the BaCu$_{2}$Pt$_{3}$(30$\bar{3}$1) surface (No. 191) was studied in DFT (r2SCAN), where its work function equals 3.90 eV.
Within DFT (r2SCAN), the ordered Ta$_{2.5}$Nb$_{0.5}$C$_{2}$(11$\bar{2}$) surface (No. 12) is found to have a work function of 3.96 eV.
Within DFT (r2SCAN), the OsV$_{2}$W(211) surface (No. 225) is found to have a work function of 4.18 eV.
the CuGe$_{2}$Hf(113) surface (No. 129) was studied in DFT (r2SCAN), where its work function equals 4.21 eV.
Within DFT (r2SCAN), the L12 Rh$_{3}$Ti(111) surface is found to have a work function of 4.64 eV.
Within r2SCAN+rVV10, the Ba$_{2}$O$_{3}$Zr(101) surface (No. 71) is found to have a work function of 2.55 eV.
Within DFT (r2SCAN), the GeLa$_{2}$Rh$_{3}$(10$\bar{1}$1) surface (No. 166) is found to have a work function of 2.84 eV.
a (110)-oriented CaLaAuSi3 surface (Fmmm, No. 69) was studied in DFT (r2SCAN), where its work function equals 3.43 eV.
Within DFT (r2SCAN), the C$_{3}$O$_{2}$Ti$_{6}$(001) surface (No. 12) is found to have a work function of 4.20 eV.
the GeZr$_{3}$(210) surface (No. 86) was studied in DFT (r2SCAN), where its work function equals 3.66 eV.
the Cu$_{5}$La$_{2}$Pd$_{5}$(012) surface (No. 47) was studied in DFT (r2SCAN), where its work function equals 3.50 eV.
The (102) surface of Nb5V2 (I4/mmm) was studied in DFT (r2SCAN), where its work function equals 3.70 eV.
the Th$_{2}$Tl(332) surface (No. 140) was studied in DFT (r2SCAN), where its work function equals 3.52 eV.
The (10-10) surface of Ta2Mo3Si (P63/mmc) was studied in r2SCAN+rVV10, where its work function equals 4.55 eV.
the HfPtZn(210) surface (No. 62) was studied in DFT-PBEsol, where its work function equals 4.28 eV.
Within DFT (LDA), the Ge$_{2}$Mg$_{5}$Sr(010) surface (No. 71) is found to have a work function of 3.23 eV.
the LaNaPb$_{2}$(311) surface (No. 123) was studied in DFT (LDA), where its work function equals 3.24 eV.
the NiSc(111) surface (No. 221) (treated as non-magnetic) was studied in DFT-PBEsol, where its work function equals 3.36 eV.
Within DFT (r2SCAN), the (201) surface of Hf5ZrN6 (C2/m) is found to have a work function of 2.42 eV.
Within DFT (r2SCAN), the C54 titanium digermanide(001) surface is found to have a work function of 4.15 eV.
The (021) surface of YScAl (Cmcm) was studied in r2SCAN+rVV10, where its work function equals 2.95 eV.
the Ni$_{2}$Sb$_{2}$Sr(116) surface (No. 139) (treated as non-magnetic) was studied in r2SCAN+rVV10, where its work function equals 3.83 eV.
The (001) surface of VCu2 (I4/mmm) was studied in DFT (r2SCAN), where its work function equals 3.93 eV.
the GaGe$_{6}$Te$_{8}$(0001) surface (No. 148) was studied in r2SCAN+rVV10, where its work function equals 5.13 eV.
Within DFT (r2SCAN), the GeNbPd(111) surface (No. 62) is found to have a work function of 4.36 eV.
Experimentally, WSi2 (I4/mmm) has a work function of 4.62 eV. the tetragonal tungsten silicide(101) surface was studied in DFT (r2SCAN), where its work function equals 5.12 eV.
the Hf$_{5}$Sb$_{3}$Zn(0001) surface (No. 193) was studied in DFT (r2SCAN), where its work function equals 3.46 eV.
Within DFT (r2SCAN), the Cu$_{3}$Zr$_{4}$(112) surface (No. 139) is found to have a work function of 3.38 eV.
Within DFT (r2SCAN), the CaNi$_{3}$(0001) surface (No. 166) is found to have a work function of 2.74 eV.
The (20-21) surface of LaIr3Ga2 (P6/mmm) was studied in DFT (r2SCAN), where its work function equals 4.21 eV.
Within DFT (r2SCAN), the CdPd(110) surface (No. 123) is found to have a work function of 4.20 eV.
the ordered Hf$_{0.25}$Zr$_{0.75}$(0001) surface (No. 194) was studied in DFT (r2SCAN), where its work function equals 4.28 eV.